CaPtSb (Pnma), As at the Sb position (AsSb), 12.5% As
functional: r2SCAN
density of states within about 0.4 eV of the Fermi level: 0.372 states/eV per atom